DFT results

| formula | space group | system | functional | remark | result |
|---|---|---|---|---|---|
| W5Si3 | I4/mcm, #140 | monocrystalline, zero surface specularity, mean over crystallographic orientations | r2SCAN + spin-orbit coupling + a Boltzmann size-effect model | not checked against measurements; its bulk resistivity comes from a calculation that missed its lab check | square-wire resistivity at 295 K and 5 nm linewidth 95.4 μΩ·cm; square-wire resistivity at 295 K and 10 nm linewidth 78.2 μΩ·cm; square-wire resistivity at 295 K and 20 nm linewidth 70.0 μΩ·cm; square-wire resistivity at 295 K and 50 nm linewidth 65.5 μΩ·cm |
| gas-phase reaction MoCl(OH)4 → Mo(OH)4 + Cl | - | - | a collision-limit estimate on ωB97M(2)//PBE0-D3(BJ) | not checked against measurements | upper bound on log10(k∞/s⁻¹) at 200 °C -18.2; upper bound on log10(k∞/s⁻¹) at 300 °C -12.0; upper bound on log10(k∞/s⁻¹) at 400 °C -7.6 |
| excess Ag atom in non-crystalline As2Se3 | - | E_F at midgap | r2SCAN+rVV10 on r2SCAN geometries | the same calculation in r2SCAN missed its lab check; a learned potential made the glass; no lower charge was tried; the guest binds to a flaw of the glass in some cells | ground-state charge state -1 e |
| Cl-adsorbed RuAl(110) (θ = 12.0 Cl/nm², initially adsorbate-free surface) | - | removal of one surface atom as RuCl4(g), A = 1.00 nm² per surface cell | r2SCAN+rVV10 | not checked against measurements; a rebuilt layer, which a real surface needn't reach; an upper bound; r2SCAN+rVV10's magnetism here may be an artefact | energy cost of removal at the easiest site found, with any ligands abstracted from the surface 6.17 eV |
| amorphous In-Ga-Zn-O (In:Ga:Zn = 4:2:3) | - | O atom (bonded to 2 In and 2 Zn; 3.67 Å from the defect) at an O vacancy (charge 0; the missing O was bonded to 3 In and 1 Zn; nearest metals In at 1.8 Å, Zn at 1.8 Å, In at 2.5 Å, In at 3.1 Å and Zn at 3.6 Å) | HSE06 on r2SCAN geometries | such values missed their lab check; a learned potential made the glass | ¹⁷O NMR quadrupolar coupling parameter C_Q 2.60 MHz |
| cyclo[CH(CH2CH3)CH2CH2CH2CH2CH2] adsorbed on Mo(321) | - | - | r2SCAN+rVV10//rev-vdW-DF2 | the same calculation in rev-vdW-DF2 missed its lab check on binding energies | free energy of adsorption with harmonic vibrational contributions at 200 °C and 10 Pa 0.08 eV; free energy of adsorption with harmonic vibrational contributions at 300 °C and 10 Pa 0.35 eV; free energy of adsorption with harmonic vibrational contributions at 400 °C and 10 Pa 0.61 eV |
| near-interface oxygen vacancy in a-HfO2/a-InGa3Zn2O8 | - | at a depth of 2.0 Å in amorphous HfO2 from interface 2, 3-fold coordinated by Hf | HSE | one site in one model | net spin moment, q = +1 1 μ_B; nearest Hf–Hf spacing across the vacancy for q = +1 3.37 angstrom; highest Hirshfeld atomic spin density, on Hf, q = +1 0.36 μ_B |
| Si(100) 2×1 with both atoms of every dimer bearing one Cl | - | etch step (*O)2(*SiCl)SiCl + HCl(g) → (*O)2SiCl2 + *SiHCl (HCl breaking the Si-Si dimer bond; O inserted in two of its back bonds), A = 1.18 nm² per surface cell | RPBE//r2SCAN+rVV10 | r2SCAN+rVV10 missed its lab check on barriers | activation barrier relative to the adsorbed state 2.29 eV; transition state energy with respect to the separated reactants 2.33 eV; reverse reaction barrier 2.01 eV; max_(i<j) (E_j − E_i) along the reaction path 2.33 eV |
| Sb substituting for Si at the (211) twin boundary in C11b WSi2 | - | substituting for Si 1.2 Å from the boundary plane, one solute atom per 0.85 nm² | r²SCAN | not checked against measurements | segregation energy from substitutional solution in the WSi2 bulk (negative when the solute is bound) -0.46 eV |
| gas-phase reaction Sn(OEt)4 + H2O → Sn(OH)(OEt)3 + EtOH | - | - | PBE0-D3(BJ) | not checked against measurements; the saddle lies below the separated products; the reactants first form a complex; the barrier from the reactants' complex may be much higher | single-step enthalpy barrier at 298 K from separated reactants -16.4 kJ/mol; entropy change from separated reactants to the transition state of one step (298 K, 1 bar) -165 J/(mol K) |
| amorphous SiO2 with one OH group per six Si atoms (Si36O75H6 model) | - | reaction Si-OH + HCl → Si-Cl + H2O of one molecule with one Si-OH bond, for a single site chosen for its low-energy transition state, bond length 1.61 Å, the Si under attack bound to 4 O and the departing O to 1 H and 1 Si at 125° to that bond | transition-state theory on r2SCAN+rVV10 | not checked against measurements; the glass is a bond-switching model; may be several orders of magnitude too high; the highest of 2 saddles; no tunnelling or back reaction | log10 of the rate constant in s⁻¹ from the pre-reaction complex at 25 °C -4.3; log10 of the number of reactions per bond per second at 25 °C when equilibrated with the gas at 1 bar -6.7 |
| aqueous oxidation of the Si-H bond of Si(SiH3)(PH2)(OH)-H (a cluster model of silicon with phosphorus) by peracetic acid | - | microsolvated by 3 additional H2O, c(etchant) = 1 mol/L, oxidation in multiple steps | B3LYP-D4/C-PCM | this method missed its lab check | Gibbs free energy increase at 25 °C between the two points that define the ωB97M-V barrier 94.6 kJ/mol |
| amorphous In-Ga oxide (In:Ga = 1:2) | - | Ga atom (bonded to 4 O; 3.19 Å from the defect) at interstitial H (charge -1; as a hydroxyl; nearest metals Ga at 2.5 Å, In at 2.6 Å, Ga at 2.6 Å, In at 2.8 Å and Ga at 2.9 Å) | LAK on r2SCAN geometries | such values missed their lab check; a learned potential made the glass; metals trap two of the electrons, and in HSE06 such forms are almost never as stable as charge +1; includes a lasting rearrangement of the glass | ⁷¹Ga QCC (C_Q) -30.5 MHz |
| O3 adsorbed on bare TiN(100) | - | coverage 0.86 per nm², intact | r2SCAN+rVV10 | at best metastable, as a reacted form is lower in r2SCAN+rVV10 | surface distortion energy 1.17 eV; adsorbate preparation energy 1.15 eV; ΔE_int of the deformed adsorbate and slab -7.30 eV; dispersion component of the adsorption energy from the nonlocal correlation functional -0.18 eV; change in vibrational zero-point energy (ZPE) due to adsorption 0.02 eV; ω_max of the adsorbate (harmonic) 903 cm⁻¹ |
| an intermediate of the gas-phase reaction Si(OCH3)3(CH2CH2CH3) + Si(NH2)4 → Si(NH2)(OCH3)2(CH2CH2CH3) + Si(NH2)3(OCH3) | - | singlet, with both the old and the new bonds; second reactant: a molecular model of an amino group; surface modeled: silicon nitride | PW6B95-D3(BJ)//ωB97X-D3(BJ) | not checked against measurements | enthalpy at 298 K with respect to the infinitely separated reactants 37.2 kJ/mol |
| (0001)-oriented α-Al2O3 with a hydroxylated surface (15.3 bridging OH sites/nm²) | - | band of the O-H stretch of hydrogen-bonded OH bonded to two Al (one mode per cell) at the reacting site after the step O-H* + SiMe2(NMe2)2 → O-SiMe2(NMe2)* + HNMe2, A_cell = 1.4 nm² | r2SCAN+rVV10 | not checked against measurements; the product may have lower forms | absolute IR intensity A per cell (E-field perpendicular to the surface) 500 km/mol |
| gas-phase dissociative ionization e⁻ + Ti(OiPr)3 → Ti(OiPr)2⁺ + OiPr + 2 e⁻ | - | - | r2SCAN-D4//ωB97X-D3(BJ) | not checked against measurements | E_th (thermochemical, 0 K) 10.72 eV |
| amorphous In-Ga-Zn-O (In:Ga:Zn = 1:3:6) | - | O atom (neighbours Zn at 1.93 Å (which has 4 O), Zn at 1.96 Å (4 O), Zn at 2.03 Å (5 O), In at 2.21 Å (5 O)), defect-free, melt-quenched sample 3, broadened by 1 eV, energy scale aligned to the experimental peak of ZnO | r2SCAN with a full core hole | not checked against measurements; a learned potential made the glass | peak absorption cross section at the oxygen K edge (1st peak out of 3) 0.96 Mb; O K-edge XAS intensity at the top of peak 2 of 3 (as a cross section) 0.74 Mb; σ_peak (O K-edge XAS, peak 3 of 3) 0.60 Mb |
| amorphous In-Ga-Zn-O (In:Ga:Zn = 2:1:2) | - | O atom (neighbours Ga at 1.83 Å (which has 4 O), Zn at 1.93 Å (3 O), In at 2.16 Å (6 O); 3.09 Å from the defect) at an O vacancy holding one H (charge -1; as H on metal; the missing O was bonded to 2 In, 1 Ga and 1 Zn; nearest metals Zn at 1.9 Å, In at 2.0 Å, In at 2.5 Å, Ga at 2.6 Å and Zn at 3.2 Å) | HSE06 on r2SCAN geometries | such values missed their lab check; a learned potential made the glass; metals trap two of the electrons, and in HSE06 such forms are almost never as stable as charge +1 | ¹⁷O NMR quadrupolar coupling parameter C_Q 3.89 MHz; η (EFG) 0.65 |
| bixbyite In2O3 | Ia-3, #206 | nitrogen atom occupying an oxygen lattice site complexed with a nitrogen atom occupying an oxygen lattice site (N_O–N_O), charge +1, spin 1/2, about C2 symmetry, nucleus: O with 4 In at 2.13 to 2.24 Å, 2.77 Å from the atom with the most spin, mean of 2 alike | HSE | - | isotropic ¹⁷O hyperfine constant A_iso -15.2 MHz; anisotropic ¹⁷O hyperfine coupling constant b (A∥ = a + 2b) -4.35 MHz; C_Q(¹⁷O) 1.78 MHz; quadrupole asymmetry parameter 0.20; Voronoi spin population of the atom 0.025 electrons; s-projected spin magnetization within the atom's PAW sphere 0.002 electrons |
| the gas-phase dissociative ionization e⁻ + NHiPr → NiPr⁺ (rearranged) + H + 2 e⁻ | - | parent molecule: isopropylaminyl radical | B2GP-PLYP-D3(BJ)//ωB97X-D3(BJ) | not checked against measurements | E_th (thermochemical, 0 K) 9.96 eV |
| reaction Ru(C6H6)(chd)(g) + 6 Al(C2H5)3(g) → RuAl6(s) + 2 C6H6(g) + 17/2 C2H4(g) + 19/2 C2H6(g) + 1/2 H2(g) | - | chd: 1,3-cyclohexadiene | ωB97M-V with measured sublimation enthalpies and rev-vdW-DF2's formation energy of the solid | this method missed its lab check | reaction enthalpy ΔH at T = 298 K -2.49 eV |
| Ti3Pd5 | P4/mmm, #123 | r²SCAN geometry | HSE06 + Boltzmann transport with a constant mean free path | not checked against measurements; the lattice has imaginary phonons at 295 K in one or more functionals | relative resistivity change in a transverse magnetic field (orbital effect, averaged over three axes, B times mean free path of 100 T nm) 2.4 %; relative resistivity change in a transverse magnetic field (orbital effect, averaged over three axes, B times mean free path of 1000 T nm) 55 %; longitudinal orbital MR (three-axis average, field × mean free path = 100 T nm) 0.86 %; longitudinal orbital MR (three-axis average, field × mean free path = 1000 T nm) 12 % |
| AlH2(acac) adsorbed on Al/Sc-terminated Al3Sc(111) | - | acac: acetylacetonate | detailed balance with unit sticking on rev-vdW-DF2 | this method missed its lab check on binding energies | log10 of the rate constant for desorption in s⁻¹ at 200 °C 0.8; log10 of the rate constant for desorption in s⁻¹ at 300 °C 4.0; log10 of the rate constant for desorption in s⁻¹ at 400 °C 6.3 |